Cu1 Ga1 Na1 S3 in Imm2, no. 44 | PBEsol+D3(BJ) | DOS near E_F (about ±0.2 eV): 0.436 states/eV per atom
ZrWGe2Si2 in C2 | DFT-r2SCAN | DOS near E_F (about ±0.2 eV): 0.202 states/eV per atom
C1 Mg1 Pb1 Se1 in R3m, no. 160 | PBEsol+D3(BJ) | DOS near E_F (about ±0.2 eV): 0.252 states/eV per atom | mean Fermi velocity ⟨v_F⟩: 2.672 10⁵ m/s
Hf1 N4 Zr3 in R-3m, no. 166 | DFT-r2SCAN | DOS near E_F (about ±0.2 eV): 0.288 states/eV per atom
SnSi3C2Ge2 in Pmm2, -1.5% uniaxial strain along [010] | DFT-PBEsol | DOS near E_F (about ±0.2 eV): 0.243 states/eV per atom | E_strain: 1.681 meV atom⁻¹ | uniaxial stress (tension positive): -2.151 GPa
delafossite PdCoO2 in R-3m, no. 166 | revTPSS (remark: doubtful) | DOS near E_F (about ±0.2 eV): 0.130 states/eV per atom
C4 Nb3 Ta3 in P3m1, no. 156 | DFT-PBE | DOS near E_F (about ±0.2 eV): 0.576 states/eV per atom
B1 Re3 in Cmcm, no. 63, (001) in-plane biaxial strain of -1.5%, no out-of-plane cell relaxation | DFT-r2SCAN | DOS near E_F (about ±0.2 eV): 0.533 states/eV per atom | E_strain: 16.55 meV atom⁻¹ | average of the two in-plane principal stresses (tension taken as positive): -14.61 GPa
Cs1 Cu1 I3 in P6_3/mmc, no. 194 | MS2 | DOS near E_F (about ±0.2 eV): 0.754 states/eV per atom
MnFePdNi5 in Immm, +1.2% biaxial strain in the (010) plane | DFT-PBEsol | DOS near E_F (about ±0.2 eV): 0.758 states/eV per atom | spin polarization around the Fermi energy: -37.75 % | largest atomic spin magnetic moment: 3.235 Bohr magnetons | E_strain: 3.948 meV atom⁻¹ | average of the two in-plane principal stresses (tension taken as positive): 4.646 GPa
Ge1 Si1 Ti2 in Pmmm, no. 47, (001) in-plane biaxial strain of +2% | PBE+SOC | DOS near E_F (about ±0.2 eV): 0.591 states/eV per atom
Ca2 O6 Sn1 Ta1 in P4/mmm, no. 123, at 2.5 GPa | DFT-PBE | DOS near E_F (about ±0.2 eV): 0.242 states/eV per atom